Computed values

Compound; Symmetry; Functional; Total magnetic moment per atom [μB/atom]
LuWRe; Imma; DFT (r2SCAN); 0.0
Rb2Sn2O3; R-3m; DFT (r2SCAN); 0.0
RbKSe2; P-62m; r2SCAN+rVV10; 0.0
SrPtCd; P-62m; DFT (LDA); 0.0
Ag5Ge; R32; DFT-PBEsol; 0.0
NaN3; C2/m; hybrid DFT (HSE06); 0.0
TlInBi; P6_3/mmc; DFT (r2SCAN); 0.0
AgPb2InS4; P2/m; r2SCAN+rVV10; 0.0
Pd2IrTe4; P2/m; r2SCAN+rVV10; 0.0
P2O3S2; Pnn2; r2SCAN+rVV10; 0.0
RhHgCd; Pmmm; DFT (r2SCAN); 0.0
K2Li4Te5; Immm; DFT (r2SCAN); 0.0
CsSb5Te8; C2/m; r2SCAN+rVV10; 0.0
NaSrBO3; Pnma; hybrid DFT (HSE06); 0.0
NaBr2; I4/mmm; r2SCAN+rVV10; 0.0
BaCaNb2O6; Imm2; DFT (r2SCAN); 0.0
Cs2SnBr2Cl2; I4/mmm; r2SCAN+rVV10; 0.0
BeB2S4; Pna2_1; DFT (r2SCAN); 0.0
KSrSb2O6; Fm-3m; DFT (r2SCAN); 0.0
PbCl2-type ThS2; -; DFT (r2SCAN); 0.0
Pb2ThGe2O8; R-3m; r2SCAN+rVV10; 0.0
KBr2Cl; P4/mmm; r2SCAN+rVV10; 0.0
NiSeO4; Cmcm; r2SCAN+rVV10; 0.0
CsGaSeBr2; P-1; DFT (r2SCAN); 0.0
Sc2(CN2)3; R32; DFT (r2SCAN); 0.0
TlCa6Cl13; R-3; DFT (r2SCAN); 0.0
KNaPb2O3; R32; DFT (r2SCAN); 0.0
CsScTe3; Cmcm; DFT (r2SCAN); 0.0
Li2GeF6; P321; DFT (r2SCAN); 0.0
layered LiNbO2; -; r2SCAN+rVV10; 0.0
Li2CoRhO4; Pmc21; r2SCAN+U; 0.0
Sb2O2(SO4); C2/c; r2SCAN+D4; 0.0